First-principles data

According to a mean-field microkinetic model on r2SCAN+rVV10//rev-vdW-DF2 (worse than guessing on published processes), thermal Ru ALD on Ru(0001) using sequential pulses of (ethylbenzene)(1,3-butadiene)Ru(0), O2 and NH3 (doses: 10 Pa for 2 s then 100 Pa for 10 s then 100 Pa for 10 s, with 5 s purges, PhEt: ethylbenzene) (remark: this model missed its lab check; the precursor already loosens a ligand as it lands; the model has no sink for the precursor's carbon, so any that stays limits growth; self-limited growth, with solid RuO2 favoured) has a net growth per cycle (GPC) of Ru at 300 °C of 1.8 atoms/nm².